Computed values

* copper (Cu) in #225, substitutional Al-Ru pair (both on Cu sites), 108-site supercell, pair separation 3.55 Å, lattice-site separation 3.57 Å, 4 common host neighbors: DFT (r2SCAN) (remark: this method missed its lab check on indium's pairs in Cu and Ag) binding energy (positive if they attract) 0.027 eV
* Sb single atom on pristine 1T-phase HfS2 monolayer, free-standing: HSE06+rVV10 on r2SCAN+rVV10 geometries (remark: the same calculation in r2SCAN+rVV10 missed its lab check; may not be converged) binding energy (at its deepest site, against the free atom, positive if bound) 0.59 eV, energy relative to the free atom (at the transition state for passing through) 3.15 eV
* lone Sn atom on a substrate-free pristine 1H-TaS2 single layer: r2SCAN+rVV10 on rev-vdW-DF2 geometries (remark: this method missed its lab check; noisy, as this method makes the sheet falsely magnetic) binding energy (at its deepest site, against the free atom, positive if bound) 3.54 eV, energy relative to the free atom (at the transition state for passing through) 2.61 eV
* Rh single atom on defective free-standing 1H-WS2 monolayer with a four-atom vacancy (1 W + 3 neighbouring S) cut from the upper side: r2SCAN+rVV10 (remark: this method missed its lab check) binding energy (at its deepest site, against the free atom, positive if bound) 6.72 eV, energy relative to the free atom (at the transition state for passing through) -5.85 eV, energy relative to bulk Rh (at its deepest site) -0.93 eV, energy relative to bulk Rh (at the transition state for passing through) -0.06 eV, energy relative to an adatom on the pristine sheet (at its deepest site) -4.04 eV, energy relative to an adatom on the pristine sheet (at the transition state for passing through) -3.17 eV